First-principles data

When PbSn6GeS8 (R3) is calculated with r2SCAN+rVV10, the formation energy from the elements is -0.46 eV per atom.
When yttrium dititanate (Y₂Ti₂O₇) (C2/m) is calculated with the RPA on formation and cohesion (on r2SCAN's orbitals), the RPA cohesive energy is 6.71 eV per atom.
We ran r2SCAN on CCrFe₂Nb₃ (Fd3̄m) and found that its magnetization M is 0.58 μB per atom.
When Ba₂CoO₄ (P2₁/c) is calculated with r2SCAN+U, the B_0 is 65 GPa.